Calculated properties

crystal, system, theory, remark, minimum bond distance r_min(Si–Si) [Å], longest Si–Si bond [Å], length of the Si-Al bond to the adsorbed species [Å]
bare Si(100) p(2×2) surface with tilted dimers, "surface Si atom (bonded to 3 Si, and to Al of the adsorbate; 0.2 Å below the adsorbate-free surface's top heavy atom) beside intact adsorbed AlMe2Cl, coverage 0.85 per nm²", r2SCAN+rVV10, "partly dissociated, with a bond stretched by over 18%; at best metastable, as a reacted form is lower", 2.36, 2.40, 2.50